Computed values

- SiHCl2 adsorbed on Si-terminated tetragonal WSi2(112) precovered with 6.4 Br per nm², 1.24 nm² cell: r²SCAN+rVV10//rev-vdW-DF2 (remark: the same calculation in rev-vdW-DF2 missed its lab check on clean surfaces; the surface itself rearranges; the layer rearranges into a higher form than its reference, and a lower one may exist; the layer has a lower arrangement that the search missed) formation energy referenced to gas-phase HCl, SiH4 and H2 -1.62 eV
- the reaction MoCl5* → MoCl4* + Cl* on Si-terminated tetragonal MoSi2(112) precovered with 6.5 Cl per nm², 1.24 nm² cell: optB88-vdW//rev-vdW-DF2 (remark: the same calculation in rev-vdW-DF2 missed its lab check on clean surfaces' barriers; the surface itself rearranges; the layer rearranges into a higher form than its reference, and a lower one may exist; an adsorbed state may be short-lived; the barrier may be far too high, as the path may not begin at the reactant's lowest pose; the saddle has no imaginary mode on a rigid slab; may include a further rebuilding of the surface; the saddle is mainly another motion than the bond's breaking; further bonds break past the saddle) activation barrier relative to the adsorbed reactant 1.82 eV
- gaseous Te(NH2)(NHtBu), name: amido(tert-butylamido)tellurium: binary-encounter-Bethe (BEB) theory on G0W0 levels//ωB97X-D3(BJ) (remark: not checked against measurements) ⟨σ_ion v⟩ for Maxwellian electrons at kT_e = 2 eV 1.2e-15 m³/s, ⟨σ_ion v⟩ for Maxwellian electrons at kT_e = 3 eV 7.1e-15 m³/s, ⟨σ_ion v⟩ for Maxwellian electrons at kT_e = 5 eV 3.8e-14 m³/s, ⟨σ_ion v⟩ for Maxwellian electrons at kT_e = 10 eV 1.8e-13 m³/s
- a-GaZnO (Ga:Zn = 1:2), O atom (of a hydroxyl; neighbours Ga at 1.94 Å (which has 5 O), Ga at 2.03 Å (6 O), Zn at 2.10 Å (4 O); H at 0.973 Å; 0.97 Å from the defect) at interstitial H (charge +1; as a hydroxyl; nearest metals Ga at 2.5 Å, Zn at 2.6 Å, Zn at 2.7 Å, Ga at 2.8 Å and Zn at 3.0 Å): HSE06 on r²SCAN geometries (remark: such values missed their lab check; a learned potential made the glass; includes a lasting rearrangement of the glass) ¹⁷O QCC (C_Q) -6.93 MHz, η (EFG) 0.45
- amorphous In-Ga-Zn oxide (In:Ga:Zn = 3:2:1), O atom (bonded to 3 In and 1 Zn; 3.64 Å from the defect) at an O vacancy with one H 2.8 Å away (charge -1; as H on metal; the missing O was bonded to 4 In; the metals nearest to the vacant site are In at 1.7 Å, In at 2.0 Å, In at 2.2 Å, In at 2.4 Å and Ga at 3.4 Å): HSE06 on r²SCAN geometries (remark: such values missed their lab check; a learned potential made the glass; it may ionize in a larger cell; metals trap two of the electrons, and in HSE06 such forms are almost never as stable as charge +1) ¹⁷O QCC (C_Q) 3.52 MHz
- a-GaZnO (Ga:Zn = 5:1), O atom (bonded to 3 Ga; 3.92 Å from the defect) at interstitial H (charge +1; as a hydroxyl; nearest metals Ga at 2.3 Å, Ga at 2.3 Å, Ga at 2.5 Å, Ga at 3.3 Å and Ga at 3.3 Å): r2SCAN (remark: such values missed their lab check; a learned potential made the glass) ¹⁷O QCC (C_Q) 4.52 MHz, η (EFG) 0.18
- HfSiO4 on Si(001), Si atom (bonded to 1 O at 1.78 Å and 2 Si at 2.36 to 2.37 Å; 0.0 Å from the defect's centre; 0.3 Å into the Si from the interface) at a Si dangling bond (backed by two Si and one O) (charge -1; 0.3 Å into the Si from the interface) in a stack: HSE06 ΔSCF (remark: atoms' shifts narrowly missed their lab check; one small model of the interface; the frozen core made Si's shifts 12% too large in test molecules) Si 2p CLS vs. the average BE inside defect-free Si -0.50 eV
- bare Ge(100), with buckled dimers (p(2×2)), C atom (bonded to 2 C and F; one of 2 alike) of intact adsorbed hexafluorobutadiene, coverage 0.78 per nm²: PBEsol ΔSCF on r²SCAN+rVV10 geometries (remark: not checked against measurements; less sure, as electrons probably drifted into a level that the hole pulls down) C 1s binding energy shift with respect to C bonded to 2 C and F in the free C4F6 molecule -2.55 eV
- bare Ru(0001), band of the torsion of CH3 bonded to N (the higher in wavenumber of 2 such; 6 modes per cell) at the reacting site after the step Ta(NMe2)5 → Ta(NMe2)4* + NMe2*, 1.0 nm² cell: PBEsol (remark: not checked against measurements; another conformer than in r2SCAN+rVV10; the product may have lower forms) per-cell infrared absorption intensity for light polarized normal to the surface 1.9 km/mol
- cleavage reaction H2O2(a) → 2 OH(a) on the PF3-covered Ir(111) facet (2.9 PF3 per square nanometre), 1.03 nm² cell: rev-vdW-DF2 (remark: this method missed its lab check on clean surfaces' barriers; any barrier to entering the layer is left out) ETS relative to the gas-phase reactant -0.64 eV
- freestanding Hf0.5Zr0.5O2 membrane with (001) faces and 6 cation layers, derived from the polar oIII polymorph (Pca2_1), polar axis c, Hf and Zr in alternate planes, 1×2 cell, with 2 × (OH⁻ added on the positive face and H⁺ added on the negative face), doped with 1 Ta for Hf and 1 N for O per 53 Å² cell, dopants in the middle layers: r²SCAN+rVV10 (remark: not checked against measurements) avg. effective CN of Ta 6.7, average bond length around tantalum 2.058 Å, mean Ta Bader charge 2.94 e, mean number of cations bound to N 4, average bond length around nitrogen 2.140 Å, mean N Bader charge -1.65 e
- RhAl [Pm-3m], Nb migration by the vacancy mechanism, on Al's site, paired with a vacancy of Al: RPBE on r²SCAN geometries (remark: not checked against measurements) vacancy–solute binding energy, positive for attraction 0.13 eV